[rev-vdW-DF2] the reaction AlH(Cp)* → Al(Cp)* + H* on Al/Sc-terminated Al3Sc(111) (remark: this method puts whole depositions too far uphill): reaction energy with each species adsorbed separately = -0.10 eV
[rev-vdW-DF2] Ta(CH3O)2(NH)*-to-Ta(CH3OH)(CH3O)N* step on an ε-TaN(10-11) slab terminated by N atoms: d(N–H) at the transition state for the bond being cleaved = 1.40 angstrom, oxygen-hydrogen distance in the activated complex (bond being formed) = 1.17 angstrom, magnitude of the TS imaginary frequency with the slab atoms held fixed = 998 cm-1, net Bader charge of the adsorbate at the transition state = -0.23 e, zero-point energy correction to the forward activation energy = -0.10 eV